DFT results

Crystal, Symmetry, System, Functional, Result, expt.
LaZn4 intermetallic, "I4/mmm, no. 139", -, PBE, net magnetic moment μ 0.0 μ_B/atom, -
KSiBO4, "Cm, no. 8", -, r2SCAN, formation enthalpy -2.7 eV per atom, -
LaAlMo2O6 (lanthanum aluminum molybdenum oxide), "C2/m, no. 12", -, r2SCAN, formation enthalpy -2.6 eV per atom, -
ScMnC2 (scandium manganese carbide), "P4/nmm, no. 129", -, r2SCAN, maximum on-site magnetic moment 2.09 μ_B; J_s 0.00 T; absolute value of the spin polarization at E_F 0.0 %; min(E_non-FM) − E_FM -5.6 meV per magnetic atom, -
V5SiB2 T2 phase, -, -, r2SCAN, K_0 239 GPa, -
LiLa2HO3, Immm, -, derived from G0W0 with the Bethe-Salpeter equation (from r2SCAN), calculated absolute difference between the optical band gap and 5.2 eV 1.67 eV, -
K2TlVO4, I-42m, -, r2SCAN+rVV10, density ρ 4.14 g/cm^3; ΔE vs. competing phases 93 meV/atom; cohesive energy of the solid 4.64 eV per atom, -
BaMnCuAs2 (barium manganese copper arsenide), "I-4m2, no. 119", -, r2SCAN, volume per atom 22 Å³ per atom, -
Si3H3OBr7·2H2O, "P1, no. 1", no spin, r2SCAN+D4, formation enthalpy -0.9 eV per atom, -
CsGeSi4B, "Ama2, no. 40", -, r2SCAN, formation enthalpy 0.1 eV per atom, -
α-NaOH, -, -, PBE, density ρ 1.95 g/cm^3; ΔE vs. competing phases -113 meV/atom; cohesive energy of the solid 3.48 eV per atom, "density = 2.03 g/cm³, cohesive energy = 999.75 kJ/mol (enthalpy of atomisation at 298.15 K)"
Be2ReN3 (beryllium rhenium nitride), "P6_3/mmc, no. 194", -, r2SCAN, volume per atom 8 Å³ per atom, -
Rb2HgPdF6 (rubidium mercury palladium fluoride), "P2_1/c, no. 14", transition: Néel, r2SCAN fit to orders, Curie-Weiss temperature from energy mapping -296 K; magnon bandwidth from energy mapping 57 meV; magnon velocity from energy mapping 38.2 km s⁻¹, -
LaCoSc4I8 (lanthanum cobalt scandium iodide), "P4/m, no. 83", -, r2SCAN+U+rVV10, net magnetic moment μ 0.0 μ_B/atom, -
CeThN3, C2/m, -, r2SCAN, formation enthalpy -1.5 eV per atom, -
YOs2 intermetallic, "Fd-3m, no. 227", "(111) facet, another cut", r2SCAN, surface energy per unit area 2.2 J/m^2, -
RbMnBr3 (rubidium manganese bromide), "Pm-3m, no. 221", -, r2SCAN+U+rVV10, formation enthalpy -1.6 eV per atom, -
orthorhombic YF3, Pnma, -, r2SCAN, net magnetic moment μ 0.0 μ_B/atom, -
Ca2GaTaO6, P21/c, -, r2SCAN, density ρ 6.18 g/cm^3; ΔE vs. competing phases -18 meV/atom; cohesive energy of the solid 6.25 eV per atom, -
LaBr2F, P63/mmc, -, diffusion Monte Carlo on cohesion (with LDA's fixed nodes), E_coh (DMC) 4.92 eV per atom, -
TlV2O13I3, "Ima2, no. 46", -, r2SCAN+rVV10, density ρ 5.35 g/cm^3; ΔE vs. competing phases 4 meV/atom; cohesive energy of the solid 4.02 eV per atom, -
Zn3MnTe4 (zinc manganese telluride), "R3m, no. 160", -, r2SCAN, formation enthalpy -0.6 eV per atom, -
Sc5FeGe2 (scandium iron germanide), "Cmcm, no. 63", -, PBEsol, volume per atom 19 Å³ per atom, -
PdCl2 (palladium chloride), "Immm, no. 71", -, HSE06+D3, calculated energy band gap 2.1 eV, -